* Ta4Mo3 in I4/mmm: DFT-PBEsol (remark: without LO-TO splitting) highest optical phonon frequency at Γ 245 cm-1
* Ga4Al3InAs6Bi2 in Cm: PET-OMAD-S (machine-learned potential) (remark: without LO-TO splitting) highest optical phonon frequency at Γ 331 cm-1
* C6H4N2Se in P2_1/c, at 6 GPa: PET-OMAD-S+D3(BJ) (machine-learned potential) (remark: without LO-TO splitting) highest optical phonon frequency at Γ 3146 cm-1
* C18H14O2Se2 in P-1, at 2 GPa: rVV10 (remark: without LO-TO splitting) highest optical phonon frequency at Γ 3126 cm-1